Computed values

1. cesium yttrium lutetium bromide CsYLuBr7 (Amm2): PBEsol transverse sound velocity v_t of the polycrystalline aggregate 1.766 km/s, Θ_D (elastic) 180.3 K